| Crystal | System | Theory | Remark | Result |
|---|---|---|---|---|
| monoclinic HfO<sub>2</sub>(010) sandwiched between W(110) electrodes | O vacancy (4.4 Å into the monoclinic HfO2(010) from the electrode's outer plane; nearest its centre are O at 2.0 Å, Hf at 2.3 Å and Hf at 2.4 Å) in a stack | PBEsol on r²SCAN geometries | atoms' shifts narrowly missed their lab check; one small model of the interface; a lower structure may be missing | initial-state O 1s binding-energy shift caused by the defect (one atom 3.4 Å from the defect's centre) -0.10 eV; initial-state Hf 4f binding-energy shift caused by the defect (one atom 3.5 Å from the defect's centre) 0.07 eV; initial-state O 1s binding-energy shift caused by the defect (one atom 3.5 Å from the defect's centre) 0.10 eV; initial-state Hf 4f binding-energy shift caused by the defect (one atom 3.6 Å from the defect's centre) -0.02 eV |
| amorphous In-Ga-Zn oxide (In:Ga:Zn = 1:1:2) | O atom (bonded to 1 Ga and 3 Zn at 1.88 to 2.08 Å), defect-free, quenched sample 8 | r2SCAN | such values missed their lab check; a learned potential made the glass | quadrupole coupling C_Q of ¹⁷O -4.23 MHz; field-gradient asymmetry η 0.41 |
| a-InGaZnO (In:Ga:Zn = 10:1:1) | Ga atom (neighbours O at 1.82, 1.85 and 1.91 Å; H at 1.63 Å; nearest metal In at 3.09 Å; 1.63 Å from the defect) at an O vacancy holding one H (charge +1; as H on metal; the missing O was bonded to 2 In and 1 Ga; nearest metals Ga at 2.0 Å, In at 2.3 Å, In at 2.7 Å, Zn at 3.7 Å and Ga at 3.8 Å) | HSE06 on r²SCAN geometries | such values missed their lab check; a learned potential made the glass | quadrupole coupling C_Q of ⁷¹Ga 19.3 MHz; field-gradient asymmetry η 0.24 |
| bilayer of a-HfO<sub>2</sub> on top of a-InGa<sub>3</sub>Zn<sub>2</sub>O<sub>8</sub> | Ga atom (bonded to 3 O at 1.80 to 1.95 Å and 1 N at 1.92 Å; bonded to the added N; 1.9 Å into the amorphous InGa3Zn2O8 from the interface) at an O vacancy with 2 N in place of 2 O beside it (charge +6; 0.5 Å into the amorphous InGa3Zn2O8 from the interface) in a stack | PBEsol ΔSCF on HSE06 geometries | atoms' shifts narrowly missed their lab check; one small model of the interface; includes a wider rearrangement of the stack; an unsure alignment; atoms move off their sites; the defect has rebonded away from its first site | core-level Ga 2p binding-energy shift (relative to the same atom without the defect) 1.16 eV; initial-state part of the Ga 2p shift (relative to the same atom without the defect) 1.32 eV; final-state (screening) part of the Ga 2p shift (relative to the same atom without the defect) -0.16 eV |
| SnS-structured monolayer SnGeSeTe with Ge and Te uppermost and Sn and Se lowermost | polar distortion along the in-plane diagonal, lattice fully optimized | r²SCAN+rVV10 | not checked against measurements | energy relative to the polar form 19.92 meV per 4-atom cell |
| a-InGaZnO (In:Ga:Zn = 3:2:1) | In atom (bonded to 6 O; 3.50 Å from the defect) at an O vacancy (charge 0; the missing O was bonded to 2 In and 2 Ga; nearest metals Ga at 1.7 Å, Ga at 1.8 Å, In at 2.0 Å, In at 2.4 Å and In at 3.5 Å) | LAK on r²SCAN geometries | such values missed their lab check, which had only other elements; a learned potential made the glass; includes a lasting rearrangement of the glass | quadrupole coupling C_Q of ¹¹⁵In 160 MHz |
| gaseous POBr2 | name: dibromooxophosphorus | binary-encounter-Bethe (BEB) theory on G0W0 levels//ωB97X-D3(BJ) | this method missed its lab check | peak total electron-impact ionization cross section 12.5 Å² |
| O interstitial near the amorphous HfO<sub>2</sub>/amorphous InGaZnO<sub>4</sub> interface | 0.0 Å into the amorphous HfO2 from interface 1, bonded to 2 O at charge +2, bonded to 1 Ga + 1 Hf + 1 Zn at charge -2, Fermi level at the VBM of amorphous InGaZnO4, against O2 molecules | HISS | one site in one model; includes a wider rearrangement of the stack; the defect moves or rebonds away from this site; not checked against measurements | formation energy (charge 0) 0.32 eV; formation energy (charge -1) 4.15 eV |